DFT results

When hexagonal delafossite copper scandium oxide (temperature: 300) is calculated with Boltzmann equation in r²SCAN, the mean lattice thermal conductivity at 300 K by the Boltzmann equation in r2SCAN is 24.72 W/(m K), the lattice thermal conductivity in its worst direction at 300 K by the Boltzmann equation in r2SCAN is 20.37 W/(m K), the ratio of the best direction's lattice thermal conductivity to the worst's at 300 K by the Boltzmann equation in r2SCAN is 1.64, the mean width of the phonons, as a share of their frequency, at 300 K by the Boltzmann equation in r2SCAN is 1.39 % and the share of the lattice thermal conductivity that is tunnelling between modes at 300 K by the Boltzmann equation in r2SCAN is 0.90 %.

We ran Boltzmann equation in r²SCAN on AlSiCN (#31) (temperature: 300) and found that its mean lattice thermal conductivity at 300 K by the Boltzmann equation in r2SCAN is 255.46 W/(m K), its lattice thermal conductivity in r2SCAN at 300 K in the worst direction is 235 W/(m K), its ratio of the best direction's lattice thermal conductivity to the worst's at 300 K by the Boltzmann equation in r2SCAN is 1.25, its mean width of the phonons, as a share of their frequency, at 300 K by the Boltzmann equation in r2SCAN is 0.18 % and its share of the lattice thermal conductivity that is tunnelling between modes at 300 K by the Boltzmann equation in r2SCAN is 0.05 %.